{"formula": "4H-SiC(000-1) with bilayer steps and an adsorbed H layer", "case": "reaction CH4(g) + H* → CH3* + H2(g) (exchange with a surface group; the two bonds swap partners) at a surface Si atom at a step's edge, 2.62 nm² cell", "xc": "RPBE//r²SCAN+rVV10", "remark": "not checked against measurements", "adsorption energy before reaction (negative if bound) [eV]": 0.09, "reaction energy (from the separated reactants to the separated products) [eV]": 0.69, "reaction energy (from the separated reactants to the adsorbed products, before desorption) [eV]": 0.70, "desorption energy of the gaseous product [eV]": -0.02}
{"formula": "hydroxyl-covered α-Al2O3(0001) surface bearing 15.3 bridging OH groups nm⁻²", "case": "reaction O-H* + Ta(NMe2)5 → O-Ta(NMe2)4* + HNMe2 (first ligand exchange), 1.37 nm² cell", "xc": "transition-state theory on HSE06-D3(BJ)//r²SCAN+rVV10", "remark": "r2SCAN+rVV10 missed its lab check on barriers", "log10 of the rate constant of crossing the barrier in s⁻¹ (from the adsorbed state, 100 °C)": -3.6, "log10 of the rate constant of crossing the barrier in s⁻¹ (from the adsorbed state, 200 °C)": 0.0, "log10 of the rate constant of crossing the barrier in s⁻¹ (from the adsorbed state, 300 °C)": 2.3, "log10 of the rate constant of crossing the barrier in s⁻¹ (from the adsorbed state, 400 °C)": 3.9}
{"formula": "amorphous InGaZnO4 (cooled at 3 K/ps)", "case": "Ga atom (bonded to 4 O; 3.54 Å from the defect) at interstitial H (charge -1; as a hydroxyl; nearest metals Ga at 2.4 Å, Ga at 2.5 Å, Zn at 2.5 Å, Ga at 2.6 Å and In at 2.7 Å)", "xc": "r2SCAN", "remark": "such values missed their lab check; a learned potential made the glass; metals trap two of the electrons, and in HSE06 such forms are almost never as stable as charge +1; includes a lasting rearrangement of the glass; the sign means little, as η is near 1", "quadrupole coupling C_Q of ⁷¹Ga [MHz]": 10.2, "field-gradient asymmetry η": 0.95}
{"formula": "S at the Σ9 (114)[1-10] symmetric tilt grain boundary in bcc Mo", "case": "interstitial, 1.19 solute atoms per nm²", "xc": "PBEsol + Landauer transport", "remark": "the same calculation in r2SCAN missed its lab check on pure metals' clean boundaries; may not be converged", "specific resistance added to the clean boundary's [fΩ m²]": 0.118, "specific resistance [fΩ m²]": 0.957, "mean electron reflection probability [%]": 54.8, "Landauer conductance per area [×10¹⁵ S/m²]": 0.5733}
{"formula": "O vacancy–H complex near the amorphous Al2O3/bixbyite In2O3(001) interface", "case": "4.7 Å into the bixbyite In2O3 from interface 1", "xc": "r2SCAN", "remark": "one site in one model; a metastable level in HSE06; the passivant doesn't stay bonded at the defect; the same calculation in HSE06 missed its lab check", "transition level above valence band of bixbyite In2O3 (+2/+1) [eV]": 0.63}
{"formula": "reaction Al(C2H5)2(EtCp)* → Al(C2H5)2* + (EtCp)* on Al/Co-terminated CoAl(110)", "xc": "r²SCAN+rVV10//rev-vdW-DF2", "remark": "the same calculation in rev-vdW-DF2 missed its lab check; the energy of spin polarization is rev-vdW-DF2's; the slab's lower magnetic state isn't used", "activation barrier from the adsorbed reactant [eV]": 0.69, "energy of the transition state relative to the gas-phase reactant [eV]": -2.92}
{"formula": "transition state in the aqueous cleavage of the Si-Si bond of Si(OH)3-SiH3 (a cluster model of silicon) by HCl", "case": "3 further explicit waters, etchant at 1 mol/L, its parts already together, direct path with no adduct; at this point: Si-Cl forms, Si-Si breaks and 2 H transfers", "xc": "ωB97M-V/SMD//B3LYP-D4", "Si-Si Wiberg bond order (bond to the leaving group)": 0.23, "intrinsic atomic orbital charge on the central Si [e]": 1.71, "intrinsic atomic orbital charge on the leaving Si [e]": -0.26, "Si-Cl Wiberg bond order (forming bond)": 0.79}
{"formula": "anatase-phase TiO2 in which silicon replaces 1 of the titanium atoms in 8 formula units", "case": "(101) film at -2% biaxial strain, space group Cm, the ideal anatase cell's axes, single domain at 0 K and fixed strain", "xc": "LDA", "remark": "the same calculation in r2SCAN+rVV10 missed its lab check", "lowest principal static permittivity": 21.5, "middle principal static permittivity": 30.0, "highest principal static permittivity": 39.8}
{"formula": "Mo(NMe2)4 adsorbed on bare Ru(0001)", "case": "coverage 0.99 per nm², intact", "xc": "vdW-DF2", "remark": "the same calculation in r2SCAN+rVV10 missed its lab check", "adsorption energy (negative if bound) [eV]": -2.03}
{"formula": "rutile titanium dioxide", "case": "tungsten interstitial (W_{i}), in the growth that favours it most, with chemical potentials relative to the elements of 0 eV for W", "xc": "r²SCAN with HSE06 band edges", "remark": "a lower state may be missing; the guest may have taken a host atom's site; an unsure finite-size correction; not checked against measurements", "formation energy with Fermi level at valence band top (charge +6) [eV]": -14.71, "formation energy with Fermi level in mid gap [eV]": -4.58}
{"formula": "entrance-channel complex of the gas-phase RhCl(PF3)2 + CH3CH2I → Rh(C2H5)ClI(PF3)2 oxidative addition", "case": "singlet", "xc": "ωB97M-V//ωB97X-D3(BJ)", "remark": "not checked against measurements", "enthalpy at 298 K relative to the separated reactants [kJ/mol]": -105.7}
{"formula": "the aqueous oxidation of the Si-H bond of Si(OH)2F-H by peracetic acid", "case": "3 further explicit waters, etchant at 1 mol/L, multistep oxidation", "xc": "LC-ωPBE-D3(BJ)/SMD//B3LYP-D4", "remark": "this method missed its lab check", "Gibbs energy of the reactant complex relative to the separated reactants (25 °C) [kJ/mol]": 15.7, "Gibbs energy of the first transition state relative to the separated reactants (Si-O forms and H transfer, 25 °C) [kJ/mol]": 47.2, "Gibbs energy of the intermediate relative to the separated reactants (adduct, 25 °C) [kJ/mol]": 43.0, "Gibbs energy of the second transition state relative to the separated reactants (H-O forms, Si-H breaks and O-O breaks, 25 °C) [kJ/mol]": 112.2, "Gibbs energy of the product complex relative to the separated reactants (25 °C) [kJ/mol]": -436.8}
{"formula": "In(NMe2)3 adsorbed on hydroxylated wurtzite ZnO(10-10), with 3.0 terminal OH, 3.0 bridging OH and 3.0 H2O per nm²", "case": "coverage 0.75 per nm², reacted: InC6H20N3O (with H2O from the surface, on O and Zn)", "xc": "HSE06-D3//r²SCAN+rVV10", "remark": "not checked against measurements; counts from the monomer, though the vapour can be largely dimers; other products may be lower", "reactive adsorption energy from the gas (negative if exothermic) [eV]": -2.52}
{"formula": "hafnium oxide", "sg": "Pca2_1", "case": "yttrium replacing hafnium (YHf), net spin 1 μB at charge 0 and 0 μB at charge -1", "xc": "DD-r²SCAN", "remark": "the same atoms are lower as another defect; such values missed their lab check", "effective phonon energy (charge 0, along the 0/-1 configuration coordinate) [meV]": 26, "relaxation energy (charge -1, from the geometry of charge 0) [eV]": 1.36, "Huang Rhys factor (charge -1, from the geometry of charge 0)": 41, "effective phonon energy (charge -1, along the 0/-1 configuration coordinate) [meV]": 28, "emission width at 0 K (electron capture at charge 0) [eV]": 0.55}
{"formula": "*BHN(C(CH3)(NCH(CH3)2))(CH(CH3)2) → *BN(C(CH3)(NCH(CH3)2))(CH(CH3)2) + *H step on copper (111)", "xc": "harmonic transition-state theory on r²SCAN+rVV10//rev-vdW-DF2", "remark": "the same calculation in rev-vdW-DF2 missed its lab check on barriers", "log10 of the forward rate constant in s⁻¹ (200 °C)": 11.1, "log10 of the forward rate constant in s⁻¹ (300 °C)": 11.5, "log10 of the forward rate constant in s⁻¹ (400 °C)": 11.8, "log10 of the backward rate constant in s⁻¹ (300 °C, per site at unit coverages)": 9.6}
{"formula": "tetragonal (P42/nmc) Hf0.5Zr0.5O2 with La on 6.25% of the cation sites, Al on 6.25% of the cation sites and compensating vacancies on 3.12% of the O sites", "case": "stress-free, one quasi-random Hf14Zr14La2Al2O62 cell", "xc": "PBEsol", "remark": "the same calculation in r2SCAN+rVV10 missed its lab check; the polar phase is strongly distorted; the tetragonal cell is distorted, and is tetragonal only on average", "energy relative to the polar Pca21 phase [meV per formula unit]": -31.0}
{"formula": "extra Si atom adsorbed on the terminating Si/Ta layer of CuAl2-type Ta2Si(110)", "case": "ideal cut, lowest-energy termination", "xc": "PBEsol", "remark": "the same calculation in r2SCAN missed its lab check on pure metals' adatoms; this ideal face wouldn't be stable in equilibrium", "migration barrier (along [001]) [eV]": 1.14, "migration barrier (across [001]) [eV]": 1.14}
{"formula": "amorphous In-Zn-O with In:Zn = 1:3", "case": "H atom (neighbours Zn at 1.74 Å (which has 5 O), Zn at 1.84 Å (4 O); nearest O at 2.30 and 2.35 Å) with the most spin in its sphere at interstitial H (charge 0; as H on metal; nearest metals Zn at 1.7 Å, Zn at 1.8 Å, Zn at 2.8 Å, Zn at 2.9 Å and In at 2.9 Å)", "xc": "HSE06 on r²SCAN geometries", "remark": "a learned potential made the glass; the structure isn't a minimum in HSE06; this form is never the stable one in HSE06", "isotropic ¹H hyperfine coupling [MHz]": 873, "principal ¹H hyperfine value (smallest in size) [MHz]": 869, "principal ¹H hyperfine value (middle in size) [MHz]": 873, "principal ¹H hyperfine value (largest in size) [MHz]": 876}
{"formula": "α-cristobalite SiO2(101) surface with 4.9 single silanol groups per nm²", "case": "band of the Si-O stretch of O bonded to In and Si (one mode per cell) at the reacting site after the step O-H* + InMe3 → O-InMe2* + CH4, 1.6 nm² cell", "xc": "PBEsol", "remark": "such values missed their lab check in r2SCAN+rVV10; the product may have lower forms", "harmonic wavenumber [cm-1]": 980}
{"formula": "bare C54-TiSi2(001) slab", "case": "reaction MoCl5 → MoCl4* + Cl* at a full inhibitor layer of acetylacetone (enol) (bound by Hacac → C5H7O2* + H*; 2.6 per nm²), less one molecule per cell,, 1.57 nm² cell, gas at 10 Pa", "xc": "transition-state theory on rev-vdW-DF2//r²SCAN+rVV10", "remark": "not checked against measurements; from a constrained structure, not a true saddle; other bonds change too; the inhibitors move aside, over an unknown barrier; the slab has a lower form; with estimated vibrations", "log10 of the reverse rate constant in s⁻¹ (400 °C)": 6.9}
{"formula": "MgAl2O4 spinel", "sg": "Fd-3m", "case": "interstitial Cr", "xc": "r²SCAN with HSE06 band edges", "remark": "a lower state may be missing; less sure for a partly filled d or f shell; a charge may not be stable; the host's gap may be too narrow", "transition level above valence band (0/-1) [eV]": 7.09, "transition level below conduction band (0/-1) [eV]": 0.10}
{"formula": "amorphous In-Ga-Zn oxide (In:Ga:Zn = 3:1:1)", "case": "In atom (bonded to 6 O; 3.35 Å from the defect) at interstitial H (charge +1; as a hydroxyl; nearest metals Zn at 2.4 Å, In at 2.6 Å, Ga at 2.7 Å, In at 3.1 Å and In at 3.1 Å)", "xc": "r2SCAN", "remark": "not checked against measurements; a learned potential made the glass; without the cell's charged background, about 0.2 eV higher per unit of positive charge; with the core hole its sign may differ", "initial-state In 1s binding-energy shift (relative to its element's mean in the defect-free film) [eV]": -0.34, "initial-state In 1s binding-energy shift (relative to the same atom without the defect) [eV]": 0.18}
{"formula": "amorphous In-Zn-O with In:Zn = 1:1", "case": "O atom (neighbours Zn at 1.95 Å (which has 5 O), Zn at 2.02 Å (4 O), In at 2.16 Å (4 O), In at 2.17 Å (5 O)), defect-free, quenched sample 2, 1 eV broadening, energy scale calibrated to ZnO's measured peak", "xc": "r²SCAN with a full core hole", "remark": "not checked against measurements; a learned potential made the glass", "peak cross-section of the O K-edge absorption (1st of 3 peaks) [Mb]": 0.85, "peak cross-section of the O K-edge absorption (2nd of 3 peaks) [Mb]": 1.00, "peak cross-section of the O K-edge absorption (3rd of 3 peaks) [Mb]": 0.42}
{"formula": "thermal ALD of IrSi on Si-terminated IrSi(011) (axes b < a < c) from Ir(C2H4)2Cp, then SiH4", "case": "doses: 10 Pa for 2 s then 100 Pa for 10 s, with 5 s purges", "xc": "a mean-field microkinetic model on RPBE//rev-vdW-DF2 (worse than guessing on published processes)", "remark": "this model missed its lab check; growth from the precursor alone may be false; the model has no sink for the precursor's carbon, so any that stays limits growth; no growth of IrSi; that may be false, as this functional puts deposition too far uphill; not yet steady", "net Ir growth per cycle (100 °C) [atoms/nm²]": 0.00, "net Si growth per cycle (100 °C) [atoms/nm²]": 0.012}
{"formula": "gas-phase reaction HfCl2(OiPr)2 → HfCl(OiPr)2 + Cl", "xc": "PBE0-D3(BJ)", "remark": "not checked against measurements", "bond dissociation enthalpy at 298 K [kJ/mol]": 512.7, "reaction entropy at 298 K and 1 bar [J/(mol K)]": 137}
{"formula": "Zn/O co-substituted wurtzite Al0.75Sc0.25N (2.08% of cation sites Zn, 2.08% of anion sites O)", "case": "stress-free, one quasi-random Al35Sc12ZnN47O cell, lowest unconstrained path found for polarization reversal in 48 formula units", "xc": "r²SCAN+rVV10", "volume per cation site (at the transition state) [Å³]": 22.71, "c/a ratio (at the transition state)": 1.538, "calculated band gap (at the transition state) [eV]": 2.97}
{"formula": "gas-phase dissociative ionization e⁻ + InCl2(OPh) → InCl(OPh)⁺ (rearranged) + Cl + 2 e⁻", "xc": "ωB97M-V//ωB97X-D3(BJ)", "remark": "not checked against measurements", "thermochemical threshold energy at 0 K [eV]": 11.12}
{"formula": "the gas-phase ligand exchange CuCl + Si2H6 → CuH + SiH3SiH2Cl", "xc": "r²SCAN-D4//ωB97X-D3(BJ)", "remark": "not checked against measurements", "reaction enthalpy at 298 K [kJ/mol]": 25.7}
{"formula": "Sc-doped wurtzite GaN with Sc on 33.3% of cation sites", "case": "(0001) film at -3% biaxial strain, one quasi-random Ga32Sc16N48 cell, lowest unconstrained path found for polarization reversal in 48 formula units", "xc": "PBEsol", "remark": "not checked against measurements", "switching barrier [meV per formula unit]": 87.6}
{"formula": "dimerized Si(100) (2×1) with a monolayer of Cl, one on each dimer atom", "case": "surface Si atom (bonded to 3 Si, and to C of the adsorbate; 1.9 Å below the adsorbate-free surface's top heavy atom) beside reacted AlMe2Cl (split into CH3AlCl2 (with Cl from the slab, with no bond to the surface) and CH3 (on Si)), coverage 0.85 per nm²", "xc": "r²SCAN+rVV10", "remark": "other products may be lower", "shortest bond length Si-Si [Å]": 2.36, "longest bond length Si-Si [Å]": 2.41, "bond length Si-C (to the adsorbate) [Å]": 1.89}
{"formula": "SiH2Cl2 on bare hex-La2O3(0001)", "case": "coverage 0.83 per nm², reacted: split into SiH2Cl (on La and O) and Cl (on La), 1 Si-Cl bond opened", "xc": "RPBE-D3//r²SCAN+rVV10", "remark": "not checked against measurements; other products may be lower", "reactive adsorption energy from the gas (negative if exothermic) [eV]": -1.84}
{"formula": "amorphous In-Ga-O with In:Ga = 1:2", "case": "O atom (neighbours Ga at 1.88 Å (which has 4 O), Ga at 2.08 Å (5 O), In at 2.22 Å (5 O), In at 2.35 Å (6 O); 2.41 Å from the defect) at an O vacancy (charge +1; the missing O was bonded to 1 In and 2 Ga; nearest metals Ga at 1.5 Å, Ga at 1.9 Å, In at 2.4 Å, Ga at 3.5 Å and Ga at 3.5 Å)", "xc": "r2SCAN", "remark": "a learned potential made the glass; this form is never the stable one in HSE06", "net s spin on the atom (in its PAW sphere) [electrons]": 0.005, "net p spin on the atom (in its PAW sphere) [electrons]": 0.063}